According to PBEsol, neutral antisite gallium on the iridium sublattice (GaIr) in Ti₃Ir₂CuGaAl₂ (space group Amm2) (supercell size: 27 atoms) has a density of states within about 0.4 eV of the Fermi level of 0.569 states/eV per atom. At the r2SCAN level, a Pb₅S₂SeTe₂(010) slab (space group C2/m) (6.5 Å thin film) shows an electron affinity of 4.20 eV. At the r2SCAN level, MgZrAu₆ (space group C2/m) shows a density of states within about 0.4 eV of the Fermi level of 0.348 states/eV per atom. According to optB88-vdW, the (110) surface of MgIn2Ga (space group I-4m2) (6.6 Å film) has a density of states within about 0.2 eV of the Fermi level of 0.447 states/eV per atom. At the r2SCAN+SOC level, hafnium substituting for titanium (Hf_Ti) in TiV₃ (space group Fm3̄m) (site fraction 1/8) shows a substitution energy of 0.42 eV. At the HSE06 level, a PbBiO₂Cl(110) slab (space group Cmcm) (10.2 Å thin film) shows a mean distance to the nearest neighbour of 2.363 Å, a distance between the film's outermost nuclei of 8.605 Å and a shortest distance between two atoms of 2.146 Å. At the vdW-DF2 level, a CaZn₂P₂(101̄1) slab (space group P3̄m1) (6.1 Å thin film) shows a surface energy of 0.89 J/m2. At the PET-OMAD-S+D3(BJ) (machine-learned potential) level, phosphorus substituting for silicon (PSi) in Ca₃SiO (space group Imma) (site fraction 1/8) shows a substitution energy of -0.95 eV. According to PBEsol, a FePtCu₂(110) slab (space group P4mm) (9.5 Å thin film) has a work function of 4.94 eV. At the PBEsol+DMFT level, a Fe₃Pt(0001) slab (space group R3̄m) (4.3 Å thin film) shows a largest lasting moment of a d shell in the paramagnet of 2.795 μB and a largest instantaneous moment of a d shell of 2.930 μB. At the r2SCAN+D4 level, Rb4Mg4Bi3As (space group I4mm) (remark: doubtful: it includes the strain energy of another functional's geometry) shows a formation energy of -0.65 eV/atom. At the HSEsol level, Au substituting for Pd in PtPd3Ga4 (space group R3) (1 in 12) shows a density of states within about 0.4 eV of the Fermi level of 0.154 states/eV per atom.